DFT results

compound  space group  system  theory  remark  result
Ge2Te3  No. 166  -  DFT (PBEsol)  -  volume 26.2 Å³ per atom
Ni2GeO4  No. 227  -  r2SCAN meta-GGA  -  density 6.07 g/cm³; cohesive energy 5.01 eV/atom
GeSi7C8  No. 5  -  PBEsol, with HSE06's band energies  -  acoustic phonons' share of the electrons' resistance, to the nearest 5% 25 %; momentum relaxation time of electrons 340 fs; electron mobility from full matrix elements, along the best axis 2300 cm²/(V s); size of the Seebeck coefficient with 10¹⁸ electrons per cm³, by that model 390 μV/K; electrons' density-of-states mass on HSE06's bands 0.57 mₑ; momentum relaxation time of holes 92 fs
ThZr6Ni7In3PbBi3  No. 146  temperature: 300  derived from AMSET without the carriers' screening of phonons (r²SCAN's bands fitted to HSE06's, with spin-orbit coupling), and from the phonons' Boltzmann equation (r²SCAN+rVV10)  -  peak figure of merit with electrons at 900 K for the lattice scaled from 300 K 1.57
Ba2LaAuO6  No. 12  element: Au  r²SCAN, harmonic  -  root-mean-square displacement of Au along one axis at 298 K by r2SCAN 0.056 Å
InGaN2  No. 122  -  HSE06 hybrid DFT  -  net moment 0.00 μB per atom
GaAl2C  P-3m1  -  r2SCAN meta-GGA  -  volume 13.7 Å³ per atom
GdScWO6  No. 33  -  r2SCAN meta-GGA  -  bulk modulus 164 GPa
Ba4Zr3TiO12  No. 123  -  r2SCAN meta-GGA  -  bulk modulus 166 GPa
Tc4C  No. 166  -  r2SCAN meta-GGA  -  volume 12.5 Å³ per atom
ScTi2N3  No. 164  -  r2SCAN meta-GGA  -  density 5.05 g/cm³; energy above competing phases 0 meV/atom; cohesive energy 6.65 eV/atom; states at Fermi level 0.32 per eV per atom
Bi  No. 229  -  Meep, on r²SCAN  -  contrast of the mask's dense lines 92.6 %; mask's difference in best focus between two pitches 17.3 nm
Ni3BeSi4  No. 166  -  r2SCAN meta-GGA  -  bulk modulus 181 GPa
CdBe3Se4  Pmn21  -  HSE06 hybrid DFT  -  net moment 0.00 μB per atom
AgCd2InS4  No. 8  -  r²SCAN+rVV10  -  volume 24.6 Å³ per atom
KTh2Si6N11  No. 100  -  r2SCAN meta-GGA  -  shear modulus 92 GPa; Young's modulus 230 GPa
Zr3CuSi3As3  No. 129  spin-orbit: if heavy  r2SCAN meta-GGA  -  resistivity at 300 K of a square wire 8 nm wide in r2SCAN, with any correction for spin-orbit coupling 38.3 μΩ cm
VO2  No. 129  -  HSE06 hybrid DFT  -  theoretical least direct gap 3.56 eV
SrGa2Si4  No. 36  -  r2SCAN meta-GGA  -  density 3.90 g/cm³; energy above competing phases 29 meV/atom; cohesive energy 3.98 eV/atom; states at Fermi level 0.06 per eV per atom
Nb6IrSi  No. 200  -  r2SCAN meta-GGA  -  bulk modulus 209 GPa
rock salt PaAs  -  -  r2SCAN meta-GGA  -  volume 24.2 Å³ per atom
MgAs2Cl2  No. 166  -  HSE06+D3  -  theoretical least direct gap 2.76 eV; density 3.55 g/cm³; energy above competing phases 46 meV/atom
Cu5AgBe3B  No. 99  -  r2SCAN meta-GGA  -  net moment 0.00 μB per atom
Cs2CuNbTe4  No. 70  -  HSE06 hybrid DFT  -  theoretical least direct gap 1.96 eV; theoretical band gap with spin-orbit coupling 1.75 eV
Bi8Sb  P-3m1  -  r²SCAN+rVV10  -  shear modulus 19 GPa; Young's modulus 51 GPa
BIBO (BiB3O6)  -  -  r²SCANh  -  net moment 0.00 μB per atom
BiFeO4  No. 109  -  r²SCAN+U  -  bulk modulus 169 GPa
IrSi2  No. 225  -  r2SCAN meta-GGA  -  volume 15.2 Å³ per atom
cubic BaPbO3  Pm-3m  -  r²SCAN with spin-orbit coupling  -  band gap by r2SCAN with spin-orbit coupling 0.00 eV
LiPr2FeO6  P21/c  -  HSE06 hybrid DFT  4f levels left out  theoretical least direct gap 2.80 eV
HfTa3N4 (40-41) surface  No. 187  -  r2SCAN meta-GGA  -  surface energy 2.67 J/m²
Ge4SbPTe4  No. 160  -  HSE06 hybrid DFT  -  theoretical band gap 0.25 eV